First-principles data

amorphous SiO2 with 4.1 OH per nm², loss peak (mostly the O-H stretch of OH bonded to Si) in the infrared difference spectrum (after less before, reacting groups only, field normal to the surface, 20 cm-1 line width) of the step O-H* + O-MoCl4* → (O)2MoCl3* + HCl (earlier: MoCl5 binds at O-H and loses Cl as HCl), 1.5 nm² cell by r2SCAN+rVV10 (remark: not checked against measurements; one small patch, and a learned potential made the glass; the product may have lower forms) => infrared intensity lost (per cell, as that of one line of the same height) 51 km/mol
β-Si3N4(0001) with 6.0 NH2 and 6.0 NH per nm², loss peak (mostly the Mo-N stretch of N bonded to Mo and Si) in the infrared difference spectrum (after less before, reacting groups only, field normal to the surface, 20 cm-1 line width) of the step N-MoF5* + NH3 → N-MoF4(NH2)* + HF (earlier: MoF6 binds at N-H and loses F as HF; one surface proton had also moved), 1.5 nm² cell by r2SCAN+rVV10 (remark: not checked against measurements; the product may have lower forms) => infrared intensity lost (per cell, as that of one line of the same height) 180 km/mol
otherwise H-passivated (110) surface of Si, loss peak (mostly the Si-H stretch of SiH bonded to three Si; the lower in wavenumber of 2 such) in the infrared difference spectrum (after less before, reacting groups only, field normal to the surface, 20 cm-1 line width) of the step SiH2Cl* → SiH* + HCl(g) (at two bonded surface atoms (Si-SiH2Cl and Si-H)), A$_{cell}$ = 1.3 nm² by r2SCAN+rVV10 (remark: not checked against measurements; this method's intensities are noisy on Si and Ge, and weak ones by twofold or more; the product may have lower forms) => infrared intensity lost (per cell, as that of one line of the same height) 4.1 km/mol
hydroxylated α-Al2O3(0001), with 15.3 bridging OH per nm², loss peak (mostly the O-H stretch of OH bonded to two Al; the lower in wavenumber of 2 such) in the infrared difference spectrum (after less before, reacting groups only, field normal to the surface, 20 cm-1 line width) of the step O-H* + HfCl4 → O-HfCl3* + HCl, 1.4 nm² cell by r2SCAN+rVV10 (remark: not checked against measurements; the product may have lower forms) => infrared intensity lost (per cell, as that of one line of the same height) 16 km/mol